low-density amorphous InGaZnO4 (4.75 g/cm³), Ga atom (neighbours O at 1.82, 1.83, 1.86 and 1.92 Å; nearest metal In at 2.97 Å; 4.2 Å from the defect) at an O vacancy (charge +1; the missing O was bonded to 1 In, 1 Ga and 1 Zn; nearest metals In at 1.7 Å, Zn at 1.9 Å, Ga at 2.7 Å, Zn at 2.9 Å and Zn at 3.6 Å) by HSE06 on r2SCAN geometries (remark: a learned potential made the glass; this form is never the stable one in HSE06) => net s spin on the atom (in its PAW sphere) 0.004 electrons, net p spin on the atom (in its PAW sphere) 0.005 electrons, net d spin on the atom (in its PAW sphere) 0.001 electrons